Formula, Space group, System, Functional, Remark, Result
RuCoAl₂, #166, "Al-site Sn (next to 2 Co and 6 Ru), doped with 6.25% tin", DFT-r2SCAN, -, density of states within about 0.4 eV of the Fermi energy 0.433 states/eV per atom
Ce₂ZrO₆, #164, -, DFT-PBEsol, -, unit-cell parameter a 3.758 Å; c 9.085 Å; crystal density 6.988 g/cc; mean nearest-neighbor separation 2.243 Å; smallest interatomic separation 2.140 Å
Tl₂AlInSe₄(100) surface, #121, d_slab = 12.0 Å, PET-OMat-S (machine-learned potential), -, surface energy 0.11 J/m2
Pd₂PtSeS₅, -, sheet, DFT-PBE, doubtful, conduction band minimum below the vacuum level 4.98 eV